Calculated properties

## gas-phase dissociative electron attachment e⁻ + c-C4H2F4 → C4H2F3⁻ (SMILES F[C]1C=CC1(F)F) + F, parent molecule: 3,3,4,4-tetrafluorocyclobutene
r2SCAN-D4//ωB97X-D3(BJ) results
remark: not checked against measurements
thermochemical threshold Eth(0 K): 3.67 eV

## dissociative electron attachment to gas-phase GeH2(THF) yielding GeH2⁻ and tetrahydrofuran, thf: tetrahydrofuran
PBE0-D3(BJ)//ωB97X-D3(BJ) results
remark: not checked against measurements
thermochemical threshold Eth(0 K): -0.39 eV

## the gas-phase dissociative ionization e⁻ + SnHCl3 → SnCl3⁺ + H + 2 e⁻
PBE0-D3(BJ)//ωB97X-D3(BJ) results
remark: not checked against measurements
thermochemical threshold Eth(0 K): 11.49 eV

## ionizing collision of an electron with a free SeH(SH) molecule producing Se(SH) + H⁺ + 2e
CCSD(T)//ωB97X-D3(BJ) results
remark: not checked against measurements
thermochemical threshold Eth(0 K): 16.46 eV

## the gas-phase ion-pair formation e⁻ + Rh(SiH3)(CO)2 → Rh(CO)2⁻ + SiH3⁺ + e⁻
PBE0-D3(BJ)//ωB97X-D3(BJ) results
remark: not checked against measurements
thermochemical threshold Eth(0 K): 8.99 eV

## gas-phase dissociative electron attachment e⁻ + HfCl3(OiPr) → HfCl3 + OiPr⁻
ωB97M-V//ωB97X-D3(BJ) results
remark: not checked against measurements
thermochemical threshold Eth(0 K): 3.74 eV

## the gas-phase dissociative electron attachment e⁻ + NsBu2 → CH3CH2CHNCH(CH3)CH2CH3 + CH3⁻, parent molecule: di-sec-butylaminyl radical
B2GP-PLYP-D3(BJ)//ωB97X-D3(BJ) results
remark: not checked against measurements
thermochemical threshold Eth(0 K): 0.76 eV

## the gas-phase dissociative ionization e⁻ + BCl2(OEt) → BCl(OEt) + Cl⁺ + 2 e⁻
ωB97M-V//ωB97X-D3(BJ) results
remark: not checked against measurements
thermochemical threshold Eth(0 K): 18.23 eV

## the gas-phase dissociative ionization e⁻ + Mo(CO)3(CNMe) → Mo(CO)2(CNMe) + CO⁺ + 2 e⁻, CNMe: methyl isocyanide
r2SCAN-D4//ωB97X-D3(BJ) results
remark: not checked against measurements
thermochemical threshold Eth(0 K): 15.84 eV

## gas-phase ion-pair formation e⁻ + BH2Ph → BHPh⁺ + H⁻ + e⁻
B2GP-PLYP-D3(BJ)//ωB97X-D3(BJ) results
remark: not checked against measurements
thermochemical threshold Eth(0 K): 10.34 eV

## NH2⁻ + Ga(NH2) fragmentation channel in DEA to gaseous Ga(NH2)2
B2GP-PLYP-D3(BJ)//ωB97X-D3(BJ) results
remark: not checked against measurements
thermochemical threshold Eth(0 K): 0.99 eV

## gas-phase dissociative electron attachment e⁻ + SiPhF3 → SiF3⁻ + Ph
PBE0-D3(BJ)//ωB97X-D3(BJ) results
remark: not checked against measurements
thermochemical threshold Eth(0 K): 2.24 eV

## the gas-phase dissociative ionization e⁻ + GaOI → GaI + O⁺ + 2 e⁻
PBE0-D3(BJ)//ωB97X-D3(BJ) results
remark: not checked against measurements
thermochemical threshold Eth(0 K): 16.91 eV

## ionizing collision of an electron with a free TiCl4(OH2) molecule producing TiCl3(OH2) + Cl⁺ + 2e
B2GP-PLYP-D3(BJ)//ωB97X-D3(BJ) results
remark: not checked against measurements
thermochemical threshold Eth(0 K): 16.29 eV

## the gas-phase dissociative electron attachment e⁻ + GeF3Br → GeF3⁻ + Br
B2GP-PLYP-D3(BJ)//ωB97X-D3(BJ) results
remark: not checked against measurements
thermochemical threshold Eth(0 K): -0.34 eV

## the gas-phase dissociative ionization e⁻ + GeCl2I → GeClI⁺ + Cl + 2 e⁻
CCSD(T)//ωB97X-D3(BJ) results
remark: not checked against measurements
thermochemical threshold Eth(0 K): 11.48 eV